First-principles data

crystal & space group & system & method & remark & result \\
\hline
PtBi2 & P-3m1 & - & r2SCAN+rVV10 & - & net spin moment 0.00 μB/atom \\
Nb-Be compound Nb$_{2}$Be$_{3}$ & Fdd2 & - & r2SCAN with spin-orbit coupling & - & r2SCAN mean spin splitting at E$_{F}$ 16 meV \\
Al$_{15}$AsO$_{24}$ & R3 & - & DFT-r2SCAN & without LO-TO splitting & maximum zone-center phonon frequency (no LO-TO splitting) 799 cm^-1 \\
(HF)$_{4}$(ClF) & P1 & - & r2SCAN+D4 & - & density 1.91 g/cm³; energy relative to competing phases 50 meV per atom \\
Ba2AgAuPb6 & Amm2 & element: Ba & a learned potential, harmonic, on a structure that the potential relaxed and DFT didn't & - & MLIP-predicted lowest ω$_{opt}$(Γ) (< 0 if imaginary) 21 cm^-1; MLIP highest zone-center phonon frequency without the non-analytical correction 143 cm^-1; phonon ω$_{min}$ over cell-doubling q (ML potential, < 0 if imaginary) 18 cm^-1; largest imaginary phonon frequency from a machine-learning potential (given as negative, 0 if none) 0 cm^-1; upper limit of the phonon spectrum predicted by an ML potential 144 cm^-1; average phonon frequency from a machine-learning interatomic potential 71 cm^-1 \\
elpasolite Cs2NaScF6 & Fm-3m & - & DFT-HSE06 & - & theoretical minimum direct band gap 9.46 eV \\
ScO(OH) & R3m & - & G₀W₀@r2SCAN & - & theoretical lowest direct energy gap at the G0W0 level including spin–orbit interaction 8.07 eV; theoretical minimum direct gap minus fundamental gap from G0W0 with spin-orbit coupling 0.21 eV \\
CsTlWO$_{4}$ (cesium thallium tungsten oxide) & C2/c & - & DFT-r2SCAN & - & E$_{form}$ -2.06 eV per atom \\